{"compound": "bixbyite indium oxide", "system": "(Mg_In–F_i) defect complex, charge -1, spin 1/2, on the In site with 6 O at a mean 2.18 Å, about C1 symmetry, nucleus: In with 6 O at 2.13 to 2.26 Å, 2.26 Å from the atom with the most spin", "method": "HSE06", "remark": "a lower, rearranged state exists", "indium-115 quadrupole coupling constant eQV_zz/h [MHz]": 99.2, "η": 0.49, "spin density integrated over the atom's Voronoi cell [electrons]": -0.004, "l = 0 projected spin population in the atom's PAW sphere [electrons]": -0.003, "atomic p spin population ρp (PAW sphere) [electrons]": -0.004}